DFT results

## Al(C2H5)2(EtCp) adsorbed on Al/Ru-terminated RuAl(110)
rev-vdW-DF2 results
remark: an adsorbate's ring lies on the surface, and has nearly left its metal
shortest bond from adsorbate Al to surface Ru: 2.48 Å
shortest bond from adsorbate Al to surface Al: 2.59 Å
shortest bond from adsorbate C to surface Ru: 2.24 Å
longest Al-C bond length within the adsorbate: 2.17 Å
Al-H bond length within the adsorbate: 1.97 Å
longest C-C bond length within the adsorbate: 1.53 Å